Computed values

Al3NiRh (P3m1) was studied in HSE06, where its density of states within about 0.2 eV of the Fermi level equals 0.298 states/eV per atom, its shear modulus (Hill average) equals 75.38 GPa, its Young's modulus (Hill average) equals 193.6 GPa, its elastic constant C11 equals 232.4 GPa, its elastic constant C12 equals 104.7 GPa and its elastic constant C13 equals 95.64 GPa.
Within r²SCAN, HfWCN (P3m1) is found to have a density of states within about 0.2 eV of the Fermi level of 0.304 states/eV per atom.
Within r2SCAN-L, YSc2SnC (P4/mmm) is found to have a density of states within about 0.2 eV of the Fermi level of 0.506 states/eV per atom.
Mn6CN2 (P-31m) was studied in GGA-PBEsol, where its density of states within about 0.2 eV of the Fermi level equals 0.802 states/eV per atom, its spin polarisation near the Fermi level equals 11.07 %, its largest spin moment on one atom equals 1.828 μB, its magnetocrystalline anisotropy (positive for an easy axis) equals 0.054 meV/atom, its magnetocrystalline anisotropy per volume (positive for an easy axis) equals 0.929 MJ/m³ and its orbital moment of the most magnetic element equals 0.011 μB.
Within GGA-PBEsol, Ni2ZnSi2 (C2/m) is found to have a density of states within about 0.2 eV of the Fermi level of 0.323 states/eV per atom, a shear modulus (Hill average) of 51.20 GPa, a Young's modulus (Hill average) of 137.0 GPa, a Poisson's ratio (Hill average) of 0.338, a longitudinal speed of sound in a polycrystal of 5.958 km/s and a transverse speed of sound in a polycrystal of 2.946 km/s.
Mn7Co (R-3m) was studied in r²SCAN, where its density of states within about 0.2 eV of the Fermi level equals 0.724 states/eV per atom, its spin polarisation near the Fermi level equals -56.24 % and its largest spin moment on one atom equals 3.845 μB.
Au2AsBi (I-42d) was studied in AM05, where its density of states within about 0.2 eV of the Fermi level equals 0.512 states/eV per atom.
Within HSE03, NbW5Mo (Fmm2) (+2.25% biaxial strain parallel to (001)) is found to have a density of states within about 0.2 eV of the Fermi level of 0.362 states/eV per atom.
TiInF6 (R-3m) was studied in optPBE-vdW, where its density of states within about 0.2 eV of the Fermi level equals 0.419 states/eV per atom and its largest spin moment on one atom equals 0.000 μB.
Within GGA-PBEsol, Ta3Cr5 (P4/mmm) is found to have a density of states within about 0.2 eV of the Fermi level of 0.607 states/eV per atom.
Within GAM, SrNiCu4 (P-6m2) (at the lattice parameters of SrPdCu4) is found to have a density of states within about 0.2 eV of the Fermi level of 0.388 states/eV per atom.
Within TM, Ba4Mg3Zn (P4/mmm) (+2.4% biaxial strain parallel to (001)) is found to have a density of states within about 0.2 eV of the Fermi level of 0.880 states/eV per atom.
Ba2Au2Zn (C2/m) (+0.8% biaxial strain parallel to (001)) was studied in r²SCAN, where its density of states within about 0.2 eV of the Fermi level equals 0.665 states/eV per atom, its energy relative to the unstrained cell equals 0.466 meV/atom and its mean in-plane stress, positive in tension equals 0.329 GPa.
ZrNiAs (Cmcm) (-0.8% biaxial strain in the (001) plane) was studied in TASK, where its density of states within about 0.2 eV of the Fermi level equals 0.613 states/eV per atom.
Zr2PtRu3Si4 (P-4m2) was studied in AM05, where its density of states within about 0.2 eV of the Fermi level equals 0.636 states/eV per atom.
NaGaBi (C2/m) was studied in TASK, where its density of states within about 0.2 eV of the Fermi level equals 0.026 states/eV per atom.